Calculated properties

According to RPBE//rev-vdW-DF2, HCl* dissociation to Cl* + H* on Cl-precovered (8.6 nm⁻²) Al-terminated Al3Ta(110) (supercell area of 1.4 nm²) (remark: the surface itself rearranges; the layer has a lower arrangement that the search missed; may include a further rebuilding of the surface) has an activation barrier from the adsorbed reactant of 1.21 eV.
According to rev-vdW-DF2, the decomposition of adsorbed Ta(CH3O)5(NH2) to adsorbed Ta(CH3O)5(NH) and adsorbed H on the nitrogen-terminated (10-11) face of ε-TaN (remark: this method missed its lab check) has an activation barrier from the adsorbed reactant of 1.22 eV.
According to optB88-vdW//rev-vdW-DF2, the dissociation step *CHCHCC → *C2H2 + *C2 on the (110) facet of CoSi2 terminated by both Co and Si (remark: the same calculation in rev-vdW-DF2 missed its lab check) has an activation barrier from the adsorbed reactant of 1.11 eV.
At the optB88-vdW//rev-vdW-DF2 level, the reaction Pt(MeCp)(CH3)3* → Pt(cyclo[C(CH2)CHCHCHCH])(CH3)3* + H* on Pt(111) (remark: the same calculation in rev-vdW-DF2 missed its lab check) shows an activation barrier from the adsorbed reactant of 0.84 eV and an energy of the transition state relative to the gas-phase reactant of -0.65 eV.
According to optB88-vdW//rev-vdW-DF2, the reaction Ru(EtCp)(dmpd)* → Ru(CH3C(CH2)CHC(CH2)CH2)(EtCp)* + H* on Ru(10-15) precovered with 5.9 O per nm² (1.69 nm² cell, dmpd: 2,4-dimethylpentadienyl) (remark: the same calculation in rev-vdW-DF2 missed its lab check on clean surfaces' barriers; the layer rearranges into a higher form than its reference, and a lower one may exist; the search may have missed a lower arrangement of the layer) has an activation barrier from the adsorbed reactant of 1.02 eV and an energy of the transition state relative to the gas-phase reactant of -2.34 eV.
According to optB88-vdW//rev-vdW-DF2, the reaction Ti(CH3CH(CH3)O)* → Ti(CH3C(CH3)O)* + H* on Si/Ti-terminated Ti5Si3(0001) (remark: the same calculation in rev-vdW-DF2 missed its lab check; the program warned about an electronic state) has an activation barrier from the adsorbed reactant of 0.40 eV.
At the optB88-vdW//rev-vdW-DF2 level, the reaction MoH2Cp2* → MoH2(cyclo[CCHCHCHCH])(Cp)* + H* on Mo(321) precovered with 10.8 O per nm² (supercell area of 1.67 nm²) (remark: the same calculation in rev-vdW-DF2 missed its lab check on clean surfaces' barriers; an adsorbate's ring lies on the surface, and has nearly left its metal; an adsorbed state may be short-lived; it may split as it lands; the barrier may be too low, as DFT didn't follow the whole path; the path may rise further; only an estimate, as no saddle converged) shows an activation barrier from the adsorbed reactant of 0.33 eV.
According to RPBE//rev-vdW-DF2, the reaction HCHO* → HCO* + H* on Rh(111) precovered with 3.0 CH2CHCH2 per nm² (1.01 nm² cell) has an activation barrier from the adsorbed reactant of 0.12 eV, a reverse activation barrier from the separately adsorbed products of 0.63 eV and an energy of the transition state less that on the clean surface, both relative to the gas of 0.29 eV.
According to r²SCAN+rVV10//rev-vdW-DF2, CH2OH* → HCHO* + H* over the clean Al-terminated D023-ZrAl3(110) surface (remark: the same calculation in rev-vdW-DF2 missed its lab check) has an activation barrier from the adsorbed reactant of 0.92 eV.
According to RPBE//rev-vdW-DF2, the elementary step SiHCl3* → SiHCl2* + Cl* on the Si termination of NbSi2(10-12) at 11.7 nm⁻² F precoverage (supercell area of 1.53 nm²) (remark: the surface itself rearranges; the layer rearranges into a lower form than its reference; the layer has a lower arrangement that the search missed; the barrier may be too high, as the path starts above the reactants' lowest state; counts from the reactant's rearranged layer; the top may be too high, as its layer is in a higher form than the reactant's; may include a further rebuilding of the surface; the reactant is unbound in this method, so this means little) has an activation barrier from the adsorbed reactant of 2.02 eV.
At the rev-vdW-DF2 level, the reaction SiH4* → SiH3* + H* on Si-terminated IrSi(011) (axes b < a < c) precovered with 2.5 CH2CHCH2 per nm² (supercell area of 1.57 nm²) (remark: this method missed its lab check on clean surfaces' barriers) shows an activation barrier from the adsorbed reactant of 0.06 eV and a reverse activation barrier from the separately adsorbed products of 2.04 eV.
At the rev-vdW-DF2 level, the surface reaction CCH2CHCCCHCHC_ads → CCHCHCCCHCHC_ads + H_ads on single-crystal Ir(100) (remark: this method missed its lab check) shows an activation barrier from the adsorbed reactant of 0.79 eV.
According to RPBE//rev-vdW-DF2, cyclo[C(CH2CH2)CHCHCHCH]* → cyclo[C(CHCH2)CHCHCHCH]* + H* on Al/Ru-terminated RuAl(110) has an activation barrier from the adsorbed reactant of 0.31 eV.
According to r²SCAN+rVV10//rev-vdW-DF2, the reaction H2* → 2 H* on Ru/Si-terminated CsCl-type RuSi(110) precovered with 6.2 P per nm² (0.97 nm² cell) (remark: the same calculation in rev-vdW-DF2 missed its lab check on clean surfaces' barriers) has an activation barrier from the adsorbed reactant of 0.67 eV, a reverse activation barrier from the separately adsorbed products of 0.79 eV and an energy of the transition state relative to the gas-phase reactant of 0.59 eV.
According to r²SCAN+rVV10//rev-vdW-DF2, the decomposition of adsorbed SiN(C(CH3)(NCH3))(CH3) to adsorbed Me-amd and an adsorbed silicon atom on Co(0001) (Me-amd: N,N'-dimethylacetamidinate) (remark: the same calculation in rev-vdW-DF2 missed its lab check) has an activation barrier from the adsorbed reactant of 0.56 eV.
At the RPBE//rev-vdW-DF2 level, the reaction Ni(dmap)* → Ni* + dmap* on Al-terminated Ni2Al3(10-11) (dmap: 1-dimethylamino-2-propoxide) (remark: an earlier saddle may be higher) shows an activation barrier from the adsorbed reactant of 0.94 eV.